Simulation summary

ordered ZnS₀.₅Se₀.₅ [P6₃mc, No. 186] | GGA-PBE | cell volume per atom: 22.0 Å³/atom